The (11-20) surface of PdNi (R-3m) (8.0 Å film) was studied in GGA-PBEsol, where its mean nearest-neighbour (NN) spacing equals 2.488 Å, its film thickness measured between the outermost atomic centers equals 6.722 Å and its shortest interatomic contact equals 2.400 Å.